{"compound": "TiPdPtCu", "space_group": "I-4m2", "method": "DFT-r2SCAN", "Pd quadrupolar coupling constant CQ (absolute value) [MHz]": 70.4, "maximum palladium nuclear quadrupole resonance (NQR) frequency [MHz]": 21.1, "principal EFG component Vzz at the Cu site [×10²¹ V/m²]": -3.61, "Cu-site field-gradient asymmetry parameter": 0.00, "Cu quadrupolar coupling constant CQ (absolute value) [MHz]": 19.2, "maximum copper nuclear quadrupole resonance (NQR) frequency [MHz]": 9.60}
{"compound": "Bi2Cu2O2TeS", "space_group": "P4mm", "method": "DFT-r2SCAN", "O quadrupolar coupling constant CQ (absolute value) [MHz]": 0.957, "maximum oxygen nuclear quadrupole resonance (NQR) frequency [MHz]": 0.282, "principal EFG component Vzz at the Te site [×10²¹ V/m²]": 14.3, "Te-site field-gradient asymmetry parameter": 0.00, "principal EFG component Vzz at the S site [×10²¹ V/m²]": -2.33, "S-site field-gradient asymmetry parameter": 0.00}
{"compound": "C₁₂H₁₈MnO₁₄S₂", "space_group": "P1̄, No. 2", "method": "r²SCAN+U+rVV10", "S quadrupolar coupling constant CQ (absolute value) [MHz]": 25.6, "maximum sulfur nuclear quadrupole resonance (NQR) frequency [MHz]": 12.9}
{"compound": "PdSb₃Zr₅", "space_group": "P6₃/mcm, No. 193", "method": "DFT-r2SCAN", "Sb quadrupolar coupling constant CQ (absolute value) [MHz]": 45.0, "maximum antimony nuclear quadrupole resonance (NQR) frequency [MHz]": 13.2}